DFT results

| Compound | System | Method | Effective coordination number around Eu | Average first-shell bond length of Eu [Å] | Effective coordination number around Zr | Average first-shell bond length of Zr [Å] | Effective coordination number around O | Average first-shell bond length of O [Å] |
|---|---|---|---|---|---|---|---|---|
| Eu-doped antipolar orthorhombic Pbca ZrO₂ with 12.5% Eu on the cation sites and 3.12% charge-compensating O vacancies on the O sites | 0 GPa, Zr₂₈Eu₄O₆₂ quasirandom supercell, single configuration | r2SCAN+rVV10 | 7.0 | 2.345 | 6.5 | 2.141 | 3.3 | 2.156 |